Calculated properties

Q: What does strained cells' stresses (r2SCAN+rVV10) give for Ge1 K1 Sb1 (Pnma, No. 62)?
A: The longitudinal elastic constant cl (input to AMSET) is 20 GPa.